DFT results

vacancy of O at the head-to-tail 90° domain wall on (011) in polar orthorhombic (Pca21) Hf0.5Zr0.5O2, a twin that exchanges b and c, by the operation (a,c,b), cations ordered in planes that alternate along a, charge 0, defect at (0.25, 0.75, 0.75) of the non-polar parent's cell, 3-fold O site, one defect per 75 Å² of wall by LDA on r²SCAN+rVV10 geometries (remark: not checked against measurements; the wall slides freely from some places) -> binding energy to the wall (positive if they attract) 0.256 eV